Q: What does PBEsol give for CdMg2S2Te (No. 36) ((001) plane strained biaxially by +4.5%) (remark: doubtful)?
A: The hole effective mass mh* harmonically averaged over directions is 1.153 m_0.

Task: estimate the PBEsol result for GeNaP (No. 186).
Answer: hole effective mass mh* harmonically averaged over directions 0.434 m_0

Task: estimate the PBEsol result for BaCuLaS2Te (No. 63).
Answer: hole effective mass mh* harmonically averaged over directions 0.511 m_0

Task: estimate the PBEsol result for AlCuS2 (No. 84).
Answer: hole effective mass mh* harmonically averaged over directions 0.988 m_0, Voigt–Reuss–Hill shear modulus 7.62 GPa, polycrystalline Young's modulus (Hill) 19.34 GPa, C11 20.38 GPa and C12 6.69 GPa
Experiment gives AlCuS2 (I-42d) a hole mass of 1.1 m_e (single crystal, heavy holes, topmost valence band V1, from exciton translation mass 1.0-1.3, exciton reflectivity analysis).

Q: What does PBEsol give for Al2InN4Sc (No. 123) (remark: doubtful)?
A: The hole effective mass mh* harmonically averaged over directions is 0.556 m_0.

Q: What does PBEsol give for alpha-Bi2O3 (P21/c)?
A: The hole effective mass mh* harmonically averaged over directions is 1.247 m_0.

Q: What does HSE06 give for HgK2SiTe4 (No. 121) (ε_[001] = +0.75%, uniaxial) (remark: doubtful)?
A: The hole effective mass mh* harmonically averaged over directions is 0.762 m_0.

Task: estimate the PBEsol result for Y3GaO6 (Cmc21) (at 10 GPa) (remark: doubtful).
Answer: hole effective mass mh* harmonically averaged over directions 1.790 m_0

Q: What does r²SCAN+rVV10 give for Br3IrTe6 (No. 167) (ε_[0001] = -0.75%, uniaxial)?
A: The hole effective mass mh* harmonically averaged over directions is 0.706 m_0, the strain energy per atom is 0.332 meV per atom and the σ_uniaxial (tensile > 0) is -0.433 GPa.

Q: What does rVV10 give for C4H9PO4Te (Pc)?
A: The hole effective mass mh* harmonically averaged over directions is 1.354 m_0.

Task: estimate the PBEsol result for CdPb4Se5 (I4/mmm) (+1% biaxial strain in the (110) plane) (remark: doubtful: the gap is so narrow that the bands may be inverted).
Answer: hole effective mass mh* harmonically averaged over directions 0.203 m_0

Task: estimate the r²SCAN+D4 result for In2O7Si2 (No. 11) (remark: doubtful).
Answer: hole effective mass mh* harmonically averaged over directions 3.710 m_0

Q: What does r2SCAN give for Cu2MgSSe3Si (No. 8) ((001) plane strained biaxially by +0.8%)?
A: The hole effective mass mh* harmonically averaged over directions is 0.517 m_0, the strain energy per atom is 0.699 meV per atom and the average in-plane stress (tensile positive) is 0.657 GPa.

Q: What does r²SCAN+D3(BJ) give for C16H4Cl4N4 (No. 2) (pressure: 4 GPa) (remark: doubtful)?
A: The hole effective mass mh* harmonically averaged over directions is 1.949 m_0.

Task: estimate the PBEsol result for AsCl3Hg3 (No. 6).
Answer: hole effective mass mh* harmonically averaged over directions 0.100 m_0

Q: What does r²SCAN+D3(BJ) give for AlInS3 (No. 160)?
A: The hole effective mass mh* harmonically averaged over directions is 0.654 m_0.